{"formula": "CH3CH2CH2 adsorbed on Si-terminated MnP-type RhSi(011) (axes b < a < c)", "xc": "RPBE//rev-vdW-DF2", "remark": "the same calculation in rev-vdW-DF2 missed its lab check", "formation energy with CH4(g) and H2(g) as reference states [eV]": 1.90}
{"formula": "Rh(CH2CHCCH2) adsorbed on Rh(111)", "xc": "optB88-vdW//rev-vdW-DF2", "remark": "the same calculation in rev-vdW-DF2 missed its lab check", "ΔEf (vs. Rh(s), CH4(g), H2(g)) [eV]": 4.25}